With B3LYP-D4/C-PCM, we obtain for the aqueous cleavage of the Si-O bond of Si(OH)3-OSi(CH3)3 (a cluster model of a silylated oxide or low-k film) by HF2⁻ (3 further explicit waters, etchant at 1 mol/L, associative path) (remark: this method missed its lab check) a ΔG(lower → upper point) at T = 25 °C using the barrier-determining pair from ωB97M-V of 85.2 kJ/mol. Calculations on the aqueous cleavage of the Si-O bond of Si(OH)3-OC(O)CH3 (a cluster model of deposited SiO2) by F⁻ (extra explicit waters: 3, etchant: 1 M, mechanism: associative) with B3LYP-D4/C-PCM (remark: this method missed its lab check) yield a ΔG(lower → upper point) at T = 25 °C using the barrier-determining pair from ωB97M-V of 34.1 kJ/mol. With B3LYP-D4/C-PCM, we obtain for the reaction in which Br2 in water oxidizes the cadmium–selenium bond of the CdSe model cluster Cd(OH)(H2O)2-SeH (3 additional explicit water molecules, 1 M etchant, stepwise oxidation) (remark: this method missed its lab check; rough, as its top isn't a saddle; the metal has fewer neighbors than in many solids, so may react far more easily than its film; the metal may hold too few waters; ωB97M-V's barriers on metals are below measured ones) a ΔG(lower → upper point) at T = 25 °C using the barrier-determining pair from ωB97M-V of 10.2 kJ/mol. With B3LYP-D4/C-PCM, we obtain for the aqueous cleavage of the Ge-Ge bond of GeH2(GeH3)-GeH3 (a cluster model of germanium) by HF (1 further explicit water, etchant at 1 mol/L, direct path with no adduct) (remark: this method missed its lab check; ωB97M-V's barriers for Ge and SiGe are far above those from measured etch rates) a ΔG(lower → upper point) at T = 25 °C using the barrier-determining pair from ωB97M-V of 194.9 kJ/mol. Calculations on the aqueous cleavage of the Si-Ge bond of SiH(GeH3)2-GeH3 (a cluster model of SiGe) by water (helped by NH3) (3 further explicit waters, etchant at 1 mol/L, direct path with no adduct) with B3LYP-D4/C-PCM (remark: this method missed its lab check; ωB97M-V's barriers for Ge and SiGe are far above those from measured etch rates) yield a ΔG(lower → upper point) at T = 25 °C using the barrier-determining pair from ωB97M-V of 95.8 kJ/mol. Calculations on the oxidation of the Ge–Ge bond in the Ge model cluster GeH2(GeH3)-GeH3 by aqueous H2O2 (1 extra explicit H2O, etchant concentration 1 mol/L, one-step oxidative route) with B3LYP-D4/C-PCM (remark: this method missed its lab check; ωB97M-V's barriers for Ge and SiGe are far above those from measured etch rates) yield a ΔG(lower → upper point) at T = 25 °C using the barrier-determining pair from ωB97M-V of 173.9 kJ/mol. With B3LYP-D4/C-PCM, we obtain for the aqueous cleavage of the Si-N bond of Si(OH)3-NH2 (a cluster model of silicon nitride) by HF (2 further explicit waters, etchant at 1 mol/L, associative path) (remark: this method missed its lab check; ωB97M-V's Si-N barriers are far below those from measured etch rates) a ΔG(lower → upper point) at T = 25 °C using the barrier-determining pair from ωB97M-V of 19.9 kJ/mol. Calculations on the aqueous cleavage of the Ge-Ge bond of Ge(SiH3)2(OH)-GeH3 (a cluster model of SiGe) by OH⁻ (3 further explicit waters, etchant at 1 mol/L, associative path) with B3LYP-D4/C-PCM (remark: this method missed its lab check; ωB97M-V's barriers for Ge and SiGe are far above those from measured etch rates) yield a ΔG(lower → upper point) at T = 25 °C using the barrier-determining pair from ωB97M-V of 88.3 kJ/mol. Calculations on the aqueous cleavage of the Si-Br bond of Si(SiH3)3-Br (a cluster model of silicon after a halogen's etch) by HF2⁻ (3 further explicit waters, etchant at 1 mol/L, associative path) with B3LYP-D4/C-PCM (remark: this method missed its lab check; rough, as its top isn't a saddle) yield a ΔG(lower → upper point) at T = 25 °C using the barrier-determining pair from ωB97M-V of 33.2 kJ/mol. With B3LYP-D4/C-PCM, we obtain for the reaction of HF with Si(OH)F2–OSiH3 (model compound for SiO2) that cleaves the Si–O linkage in aqueous solution (+1 explicit H2O, [etchant] = 1 M, associative route) (remark: this method missed its lab check) a ΔG(lower → upper point) at T = 25 °C using the barrier-determining pair from ωB97M-V of 60.9 kJ/mol. Calculations on the cleavage of the Si–Ge bond by aqueous NH2O⁻ in the Si(GeH3)3-GeH3 cluster model of SiGe (extra explicit waters: 3, etchant: 1 M, mechanism: associative) with B3LYP-D4/C-PCM (remark: this method missed its lab check; ωB97M-V's barriers for Ge and SiGe are far above those from measured etch rates) yield a ΔG(lower → upper point) at T = 25 °C using the barrier-determining pair from ωB97M-V of 80.7 kJ/mol. Calculations on silicon oxidation by aqueous H2SO5 in the cluster approximation (Si-Si bond of SiHF2-SiH3) (+3 explicit H2O, [preassociated etchant] = 1 M, stepwise oxidation) with B3LYP-D4/C-PCM (remark: this method missed its lab check) yield a ΔG(lower → upper point) at T = 25 °C using the barrier-determining pair from ωB97M-V of 55.9 kJ/mol. With B3LYP-D4/C-PCM, we obtain for H3PO4-assisted hydrolysis of the Ge–Si bond in the SiGe cluster model GeH(SiH3)(OH)-SiH3 in aqueous solution (with 3 extra water molecules treated explicitly, 1 mol L⁻¹ etchant, direct pathway involving no adduct) (remark: this method missed its lab check; ωB97M-V's barriers for Ge and SiGe are far above those from measured etch rates) a ΔG(lower → upper point) at T = 25 °C using the barrier-determining pair from ωB97M-V of 174.9 kJ/mol. With B3LYP-D4/C-PCM, we obtain for H2O2-induced Si–Ge bond oxidation with F⁻ participation in aqueous medium for a cluster mimicking SiGe (SiH(GeH3)(OH)-GeH3) (+3 explicit H2O, [preassociated etchant] = 1 M, stepwise oxidation) (remark: this method missed its lab check; ωB97M-V's barriers for Ge and SiGe are far above those from measured etch rates) a ΔG(lower → upper point) at T = 25 °C using the barrier-determining pair from ωB97M-V of 63.0 kJ/mol. Calculations on hydrolytic cleavage of the silicon–oxygen bond of the low-k organosilicate model compound Si(CH3)(OH)2-OSiH3 by H3O⁺ in aqueous acid (extra explicit waters: 2, etchant: 1 M, mechanism: associative) with B3LYP-D4/C-PCM (remark: this method missed its lab check; probably too high, as the hydronium must stay beside the bond) yield a ΔG(lower → upper point) at T = 25 °C using the barrier-determining pair from ωB97M-V of 97.8 kJ/mol. Calculations on Si–N bond cleavage in SiF3-NHSiH3 (silicon nitride cluster model) via acid hydrolysis with aqueous H3O⁺ (+1 explicit H2O, [etchant] = 1 M, associative route) with B3LYP-D4/C-PCM (remark: this method missed its lab check; with so few waters the barrier may be far off; ωB97M-V's Si-N barriers are far below those from measured etch rates) yield a ΔG(lower → upper point) at T = 25 °C using the barrier-determining pair from ωB97M-V of 52.8 kJ/mol.